Calculated properties

Formula & Symmetry & Method & Direct optical absorption coefficient α at λ = 589 nm [per μm] & Ideal solar cell efficiency for a 0.5 μm thick absorber with direct absorption only [%] \\
\hline
AlRuCoCr & F4̄3m & r2SCAN shifted to the HSE06 gap & 78 & 12.6 \\
quadruple perovskite Fe₄Cu₃YO₁₂ & Im3̄ & r2SCAN+U shifted to the HSE06 gap & 3.0 & 21.1 \\
FeTcHfSb & F4̄3m & r2SCAN shifted to the HSE06 gap & 19 & 32.5 \\
Pa₂La₂O₇ & Fd3̄m & r2SCAN shifted to the HSE06 gap & 5.5 & 29.7 \\
Tl2TcBr6 & Fm-3m & r2SCAN+rVV10 shifted to the HSE06 gap & 0.00 & 8.4 \\
Bi₄Au₃Sm₃ & I4̄3d & r2SCAN+rVV10 shifted to the HSE06 gap & 69 & 20.8 \\
Pt₂NiS₄ & Fd3̄m & r2SCAN shifted to the HSE06 gap & 78 & 9.7 \\
PuCa₃Cs₄Cl₁₂ & Im3̄m & r2SCAN+rVV10 shifted to the HSE06 gap & 3.5 & 26.1 \\
PuCaCs₂O₆ & Fm3̄m & r2SCAN shifted to the HSE06 gap & 0.00 & 8.7 \\
cubic SnCsCl₃ & - & r2SCAN shifted to the HSE06 gap + SOC & 7.6 & 22.6 \\
pyrite-type ZnSe₂ & - & r2SCAN shifted to the HSE06 gap & 0.33 & 14.8 \\
quadruple perovskite Fe₄Cu₃NdO₁₂ & - & r2SCAN+U shifted to the HSE06 gap & 0.00 & 20.3 \\